Crystal  Case  Theory  Remark  Result
gaseous Ta(SH)3  name: tris(sulfanyl)tantalum  PBE0-D3(BJ)//ωB97X-D3(BJ)  a ground state's spin is unsure; the neutral has a lower form  ΔE(singlet → triplet) excluding zero-point energy -0.10 eV
gaseous IrMeCl⁻  singlet, rearranged, anion of: chloro(methyl)iridium  r2SCAN-D4//ωB97X-D3(BJ)  a ground state's spin is unsure  ΔE(singlet → triplet) excluding zero-point energy 0.25 eV
gaseous RuI(CO)2⁺  singlet, cation of: dicarbonyliodoruthenium  PBE0-D3(BJ)//ωB97X-D3(BJ)  -  ΔE(singlet → triplet) excluding zero-point energy 0.35 eV
gaseous RuOCl⁺  singlet, cation of: chlorooxoruthenium  PBE0-D3(BJ)//ωB97X-D3(BJ)  -  ΔE(singlet → triplet) excluding zero-point energy 0.36 eV; electronic energy of the quintet relative to the singlet 0.31 eV
gaseous Mo(C6H6)(CO)2  name: (benzene)dicarbonylmolybdenum  PBE0-D3(BJ)//ωB97X-D3(BJ)  -  ΔE(singlet → triplet) excluding zero-point energy 0.38 eV
gaseous LaMe  name: methyllanthanum  PBE0-D3(BJ)//ωB97X-D3(BJ)  -  ΔE(singlet → triplet) excluding zero-point energy 0.07 eV
gaseous RuH(PF3)2⁻  singlet, anion of: hydridobis(trifluorophosphine)ruthenium  r2SCAN-D4//ωB97X-D3(BJ)  -  ΔE(singlet → triplet) excluding zero-point energy 0.40 eV
gaseous IrCl2(OH)  name: dichloro(hydroxo)iridium  B2GP-PLYP-D3(BJ)//ωB97X-D3(BJ)  a ground state's spin is unsure  ΔE(singlet → triplet) excluding zero-point energy 0.21 eV
gaseous HfClBr  name: bromochlorohafnium  B2GP-PLYP-D3(BJ)//ωB97X-D3(BJ)  -  ΔE(singlet → triplet) excluding zero-point energy 0.36 eV
gaseous ScCl  name: scandium monochloride  PBE0-D3(BJ)//ωB97X-D3(BJ)  a ground state's spin is unsure  ΔE(singlet → triplet) excluding zero-point energy -0.09 eV
gaseous Ta(O)H2⁺  singlet, cation of: dihydridooxotantalum  B2GP-PLYP-D3(BJ)//ωB97X-D3(BJ)  -  ΔE(singlet → triplet) excluding zero-point energy 0.56 eV
gaseous RhS2⁻  singlet, anion of: rhodium disulfide  r2SCAN-D4//ωB97X-D3(BJ)  a ground state's spin is unsure; lacks the spin-orbit correction  ΔE(singlet → triplet) excluding zero-point energy 0.02 eV; electronic energy of the quintet relative to the singlet 0.45 eV
gaseous IrO2Cl  name: chlorodioxoiridium  B2GP-PLYP-D3(BJ)//ωB97X-D3(BJ)  -  ΔE(singlet → triplet) excluding zero-point energy 1.01 eV
gaseous Ta(O)Me2⁻  singlet, anion of: dimethyloxotantalum  PBE0-D3(BJ)//ωB97X-D3(BJ)  -  ΔE(singlet → triplet) excluding zero-point energy 0.32 eV
gaseous RuO2Br2  name: dibromodioxoruthenium  r2SCAN-D4//ωB97X-D3(BJ)  -  ΔE(singlet → triplet) excluding zero-point energy 0.17 eV
gaseous Al(acac)2⁻  singlet, anion of: bis(acetylacetonato)aluminium  r2SCAN-D4//ωB97X-D3(BJ)  a ground state's spin is unsure  ΔE(singlet → triplet) excluding zero-point energy 0.03 eV
gaseous RhF4⁺  singlet, cation of: rhodium tetrafluoride  B2GP-PLYP-D3(BJ)//ωB97X-D3(BJ)  a ground state's spin is unsure  ΔE(singlet → triplet) excluding zero-point energy 0.30 eV
gaseous La(iPr-fmd)2⁻  singlet, anion of: bis(N,N'-diisopropylformamidinato)lanthanum  ωB97M-V//ωB97X-D3(BJ)  -  ΔE(singlet → triplet) excluding zero-point energy 0.54 eV
gaseous OsOCl3⁻  singlet, anion of: trichlorooxoosmium  r2SCAN-D4//ωB97X-D3(BJ)  -  ΔE(singlet → triplet) excluding zero-point energy 0.10 eV
gaseous WCp(CO)(NO)  name: carbonyl(cyclopentadienyl)(nitrosyl)tungsten  PBE0-D3(BJ)//ωB97X-D3(BJ)  a ground state's spin is unsure  ΔE(singlet → triplet) excluding zero-point energy 0.08 eV
gaseous WHCl4⁺  singlet, cation of: tetrachlorohydridotungsten  ωB97M-V//ωB97X-D3(BJ)  -  ΔE(singlet → triplet) excluding zero-point energy 0.42 eV
gaseous HfHF  name: fluorohydridohafnium  r2SCAN-D4//ωB97X-D3(BJ)  -  ΔE(singlet → triplet) excluding zero-point energy 0.19 eV
gaseous IrOBr  name: bromooxoiridium  r2SCAN-D4//ωB97X-D3(BJ)  -  ΔE(singlet → triplet) excluding zero-point energy 0.26 eV
gaseous Zr(NMe2)2  name: bis(dimethylamido)zirconium  PBE0-D3(BJ)//ωB97X-D3(BJ)  a ground state's spin is unsure  ΔE(singlet → triplet) excluding zero-point energy -0.01 eV